Computed values

Crystal  Space group  Case  Functional  Remark  Result
ScAgZnAl  F-43m  Sn substituting for Al, 1 in 8  HSE06  -  density of states within about 0.4 eV of the Fermi level 0.290 states/eV per atom
CuP4  P21/c  (010) surface, 9.7 Å film  PBEsol  -  surface energy 0.64 J/m²
rhombohedral Al4C3  R-3m  Ir substituting for Al (4-fold site), 1 in 36  HSE06  -  lattice constant a 3.322 Å; lattice constant c 25.23 Å; change in volume per atom 0.595 %
RhPt2Zn  -  (100) slab, ~8 Å thick ({110} of the parent tetragonal lattice), outermost Pt replaced by Pd  LDA  -  density of states within about 0.2 eV of the Fermi level 1.027 states/eV per atom
InGa2P3 (100)  C2, no. 5  thickness t = 5.9 Å  HISS+SOC  -  calculated band gap 1.44 eV
CaZnO2  Pnma, no. 62  neutral vacancy on the Ca sublattice (V_Ca), simulation box of 32 atoms  PBEsol  doubtful: the moment doesn't fit the electron count, so bands are partly filled on this k-mesh  calculated widest gap near the Fermi level 2.169 eV; calculated gap between filled and empty levels 0.000 eV
CaLa2CoBi  P4/mmm, no. 123  neutral Ca-on-La antisite defect (Ca_La), simulation box of 30 atoms  r2SCAN  -  density of states within about 0.4 eV of the Fermi level 0.557 states/eV per atom
Hf3Ge2  P4/mbm, no. 127  substitutional Pd on the Ge site (Pd_Ge), 1-in-12 replacement  HSE06  doubtful: it includes the strain energy of another functional's geometry  substitution energy 1.01 eV
Lu2Cu2In (100)  P4/mbm, no. 127  thickness t = 10.9 Å  BEEF-vdW  -  density of states within about 0.2 eV of the Fermi level 0.775 states/eV per atom
SrGa6  P4/nbm  (101) surface, 9.5 Å film  PBEsol  doubtful: the cells may differ in a second way, such as a distortion that only some of them made, so their differences needn't come from the stated change  work function 3.80 eV
MnNiZnCd5  Amm2, no. 38  -  r2SCAN  doubtful: it includes the strain energy of another functional's geometry  energy of mixing from MnNiZn6 and MnNiCd6 in the P4/mmm structure 25.80 meV/atom
Ba2Pt2In  C2/c, no. 15  -  PBEsol  -  volume 26.5 Å³ per atom
Ba4PtP  C2/c  (001) surface, 12.7 Å film  PBEsol  -  surface energy 0.31 J/m²
tetradymite-type Sb2SeTe2  -  substitutional Al on the Sb site (Al_Sb), 1-in-14 replacement  SCAN+rVV10  doubtful: it includes the strain energy of another functional's geometry  substitution energy -0.99 eV
ZrCoGe (100)  P4/nmm, no. 129  thickness t = 7.6 Å  PBEsol  -  work function 3.98 eV
La7Rh3  P6_3mc, no. 186  substitutional Ba on the La site (Ba_La) (site 2 of 3), 1-in-28 replacement  r²SCAN+rVV10  -  calculated gap between filled and empty levels 0.000 eV
Ti3Cu2O  P4132  Mn substituting for Cu, 1 in 8  PBEsol  -  density of states within about 0.4 eV of the Fermi level 0.928 states/eV per atom; spin polarisation near the Fermi level 0.06 %; net spin moment of the cell 0.913 μB; largest spin moment on one atom 1.869 μB
Ti4TaRu  C2/m  (110) surface, 11.6 Å film  r2SCAN  -  work function 3.41 eV
Co5Ag3  P3m1  -  PET-OMat-S (machine-learned potential)  -  elastic constant C44 31.38 GPa; Poisson's ratio (Hill average) 0.349
BaPt2Zn4  P4_2/mnm, no. 136  -  OFR2  -  density of states within about 0.4 eV of the Fermi level 0.298 states/eV per atom
CaCu4In  F-43m  neutral Ca-on-In antisite, 24-atom cell  HSE06  -  density of states within about 0.4 eV of the Fermi level 0.291 states/eV per atom
TiP2O6F2  P-3, no. 147  isolated sheet, layer number N = 1  rVV10  -  ionization energy 8.59 eV
MnCuGa  P6_3/mmc, no. 194  substitutional Ag on the Cu site (Ag_Cu), 1-in-12 replacement  r2SCAN  doubtful: it includes the strain energy of another functional's geometry  substitution energy 0.59 eV
LiC2HO2 (110)  P-1, no. 2  thickness t = 8.9 Å  r2SCAN  -  surface energy 0.23 J/m²
Mg2ScSn  P4/mmm, no. 123  substitutional Bi on the Sn site (Bi_Sn), 1-in-8 replacement  PBEsol  -  substitution energy 0.46 eV
Ag5F6  C2/m  -  HSE06  doubtful: it includes the strain energy of another functional's geometry  formation energy -1.00 eV per atom
LaAuIn (110)  Pnma, no. 62  thickness t = 8.1 Å  r2SCAN  -  mean distance to the nearest neighbour 2.894 Å; distance between the film's outermost nuclei 6.965 Å; shortest distance between two atoms 2.719 Å
Fe2Co3Ni2  R3m, no. 160  -  optPBE-vdW  -  magnetic moment 1.58 μB per atom
Ti6Ga2O  Fm-3m, no. 225  neutral vacancy on the Ga sublattice (V_Ga), pure-element reservoirs, 36-atom supercell  MACE-MPA-0 (machine-learned potential)  -  formation energy 3.52 eV
NaNiO6I (11-20)  P312, no. 149  thickness t = 9.9 Å  r2SCAN  -  calculated band gap 0.81 eV
MnPt2Al (110)  P4/mmm, no. 123  thickness t = 8.0 Å  LDA  not the ground state  work function 4.78 eV
NbMoRu6  P4/mmm, no. 123  substitutional W on the Nb site (W_Nb), 1-in-4 replacement  PET-OMat-S (machine-learned potential)  -  substitution energy 0.34 eV